TiCu₂Al (space group P6₃/mmc, No. 194) | r²SCAN | density of states within about 0.2 eV of the Fermi level 0.402 states/eV per atom
Hf7ZrAl4 (space group Cm) | GGA-PBEsol | volume 20 Å³/atom
Ag₃Cu (space group I4/mmm, No. 139) | GGA-PBEsol (remark: without LO-TO splitting) | top optical phonon 192 cm-1
GaAl₂N₃ (space group C222, No. 21) | GGA-PBEsol | energy of formation -1.2 eV/atom